First-principles data

r2SCAN meta-GGA predicts that Na9Ga4 (space group Cmcm) (at 3 GPa) has a longest distance from Na to its first shell of neighbours of 3.751 Å and a change in volume of -12.49 %. DFT (PBEsol) predicts that Na2LiNi3O6 (space group P-1) (-4.5% biaxial strain in the (010) plane) has a longest distance from Na to its first shell of neighbours of 2.318 Å and a strain normal to the (010) plane of 4.074 %.